DFT results

| Crystal | Symmetry | Case | Theory | Remark | Formation energy with the Fermi level at midgap [eV] |
|---|---|---|---|---|---|
| pyrite-type CdS₂ | - | Se_S center, growth conditions giving the lowest defect formation energy | r2SCAN with HSE06 band edges | further charges may be stable | 0.14 |
| aragonite (CaCO₃) | - | Cl_O center, 4c site at fractional coordinates (0.1, 0.25, 0.58), growth optimized for forming this defect | r2SCAN with HSE06 band edges | - | 2.97 |
| orthorhombic Hf₂N₂S | Immm | C_N center, growth conditions giving the lowest defect formation energy | r2SCAN with HSE06 band edges | - | 1.42 |
| monoclinic MgTeO₄ | P2/c | Te_Mg center, host decomposition products as atomic reservoirs | r2SCAN with HSE06 band edges | further charges may be stable | 0.91 |
| orthorhombic antiperovskite Sr₃SiO | - | La_Sr center, 4c site at fractional coordinates (0.01, 0.25, 0.06), growth optimized for forming this defect | r2SCAN+rVV10 with HSE06 band edges | - | 0.01 |
| Hf3Ni4Bi4 | I-42m | C on Bi's site, site 4e at 0 0 0.27, in the growth that favours it most | r2SCAN with HSE06 band edges | - | 5.83 |
| orthorhombic Y₃GaS₆ | Cmc2₁ | S_Ga center, growth conditions giving the lowest defect formation energy | r2SCAN with HSE06 band edges | - | 1.33 |
| h-BN | P6₃/mmc | Cd_B center, growth conditions giving the lowest defect formation energy | r2SCAN+rVV10 with HSE06 band edges | further charges may be stable | 6.59 |